* hexagonal silicon carbide in P6₃mc, glide on (0001) with slip vector 1/3[1̄100], 4H glide set, free electron density ne = 2×10²⁰ /cm³: HSE06 on r²SCAN geometries (remark: not checked against measurements) unstable stacking energy, atoms relaxed only perpendicular to the fault plane 3167 mJ/m², generalised stacking fault energy at complete slip, with relaxation restricted to the normal direction -2.7 mJ/m²
* cubic IrAl in Pm3̄m, glide on (110) with slip vector 1/2[11̄1], εxx = εyy = −2%, with x and y in the plane: LDA on r²SCAN geometries (remark: not checked against measurements; the energy rises all the way to the end) unstable stacking energy, atoms relaxed only perpendicular to the fault plane 1223 mJ/m²
* hexagonal boron nitride in P6₃mc, glide on (112̄2) with slip vector 1/3[1̄1̄23], slip between atomic layers separated by 0.82 Å: PBEsol on r²SCAN geometries (remark: not checked against measurements) unstable stacking energy, atoms relaxed laterally as well as along the fault normal 6561 mJ/m²
* cubic aluminum arsenide in F4̄3m, glide on (111) with slip vector 1/6[112̄], glide set, p = 10×10²⁰ cm⁻³: HSE06 on r²SCAN geometries (remark: not checked against measurements) unstable stacking energy, atoms relaxed only perpendicular to the fault plane 987 mJ/m², generalised stacking fault energy at complete slip, with relaxation restricted to the normal direction 18.4 mJ/m²
* cubic indium arsenide in F4̄3m, glide on (111) with slip vector 1/6[112̄], glide set, on the plane adjacent to a pre-existing intrinsic stacking fault, as in twinning: PBEsol on r²SCAN geometries (remark: not checked against measurements) unstable stacking-fault energy with the perfect crystal as zero, atoms relaxed only normal to the slip plane 1045 mJ/m², generalised planar fault energy at full slip, measured from the fault-free crystal, with relaxation restricted to the normal direction 33.4 mJ/m²
* cubic boron arsenide in F4̄3m, glide on (111) with slip vector 1/2[11̄0], shuffle-set slip, in-plane biaxial strain of +2% (positive = tensile): LDA on r²SCAN geometries (remark: not checked against measurements) unstable stacking energy, atoms relaxed laterally as well as along the fault normal 2821 mJ/m²
* cubic hafnium carbide in Fm3̄m, glide on (111) with slip vector 1/6[1̄1̄2]: LDA on r²SCAN geometries (remark: not checked against measurements; the energy rises all the way to the end) unstable stacking energy, atoms relaxed only perpendicular to the fault plane 3011 mJ/m²
* ZnS in F-43m, slip by 1/2[1-10] on (111), in the shuffle set, under 3% compressive strain along the plane's normal, counting the work against that constant stress: LDA on r²SCAN geometries (remark: not checked against measurements) unstable stacking energy, atoms relaxed laterally as well as along the fault normal 800 mJ/m²